Q: What does r2SCAN meta-GGA give for monoclinic Y3ONSe2 (C2/m, #12)?
A: The B0 is 80 GPa.

Q: What does r2SCAN+rVV10 give for monoclinic RhVSe4 (Cm, #8)?
A: The B0 is 45 GPa.